Compound & Case & Functional & Shortest interfacial O–Mo bond, adsorbate O to surface Mo [Å] & Intramolecular C–H bond length of the adsorbed species [Å] & d_C–C of the adsorbed species [Å] & Intramolecular C–O bond length of the adsorbed species [Å] & Intramolecular O–H bond length of the adsorbed species [Å] \\
\hline
CH3CH2OH* on PF3-precovered Mo(110), 3.6 PF3 nm⁻² & cell cross-section 1.12 nm^2 & rev-vdW-DF2 & 2.35 & 1.10 & 1.51 & 1.50 & 0.99 \\